Computed values

Nb diffusion along the Σ7 (21-30)[0001] symmetric tilt grain boundary in hcp Ru; DFT-r2SCAN (remark: this method missed its lab check; may depend on the cell's width); migration energy of the Nb interstitial or interstitialcy along [0001]: 2.24 eV; migration energy of the Nb interstitial or interstitialcy along [4-510]: 3.80 eV